According to PBEsol+D3(BJ), a Pb-for-Ag substitution (Pb_Ag) in orthorhombic AgCNS (1/8 substitution) has a net spin moment of the cell of 1.001 μB and a largest spin moment on one atom of 0.254 μB.